formula  symmetry  system  experimental value  method  CBM depth below vacuum [eV]
ZnSnSb2  I-42d  (110) surface, 4.4 Å film  -  GGA-PBEsol  4.3
AlB3N4  -  2D sheet  -  GGA-PBEsol  1.5
(110) tetragonal SrCaPCl surface  P4/mmm, #123  9.1 Å slab  -  GGA-PBEsol  2.7
(11-20) rhombohedral InGa4P3As2 surface  R3m, #160  8.0 Å slab  -  rev-vdW-DF2  4.0
(001) cubic LuN surface  Fm-3m, #225  11.9 Å slab  -  rev-vdW-DF2  3.4
MoSeTe  P-3m1  sheet, 2 layers  -  DFT-LDA  3.8
monoclinic Nb2O5  P21/m, #11  2D sheet, layer count 1  Nb2O5 (phase not stated): electron affinity 4.25 eV  PBE+D2  6.3
HfZrSe4  -  sheet  -  TPSS  5.1
(110) BC8 Si surface  -  film thickness: 4.7 Å, termination: H  -  HSE  2.7
(001) monoclinic NaSb surface  P21/c, #14  5.5 Å slab  -  DFT-LDA  2.7
(11-20) rhombohedral HgInAlO4 surface  R3m, #160  6.7 Å slab  -  PBEsol+D3(BJ)  4.9
(11-20) rhombohedral CdHgSSe surface  R3m, #160  8.4 Å slab  -  HSE  4.2
(11-20) trigonal Cd3SeTe2 surface  P3m1, #156  9.2 Å slab  -  GGA-PBE  4.1
(010) gamma-Y2Si2O7 surface  -  5.4 Å slab  -  r²SCAN  2.1
(001) monoclinic ordered Hf0.5Ti0.5O2 surface  C2/m, #12  14.5 Å slab  -  rev-vdW-DF2  4.2
(100) monoclinic ordered Sn0.25Si0.75 surface  C2/m, #12  film thickness: 9.9 Å, termination: H  -  r²SCAN  3.6